Simulation summary

Q: What does LAK with a full core hole on r²SCAN geometries give for an O atom (neighbours Ga at 1.82 Å (which has 4 O), In at 2.15 Å (6 O), In at 2.18 Å (5 O)) in amorphous InGaZnO4 of low density (5.24 g/cm³) (defect-free, quenched sample 4, 1 eV broadening, energy scale calibrated to ZnO's measured peak) (remark: not checked against measurements; a learned potential made the glass)?
A: The absolute height of the 1st of 3 peaks in the oxygen K-edge absorption spectrum is 1.12 Mb, the maximum cross-section σ_max of O K-edge absorption peak 2 of 3 is 0.73 Mb and the O K-edge XANES peak cross-section (peak 3 of 3) is 0.52 Mb.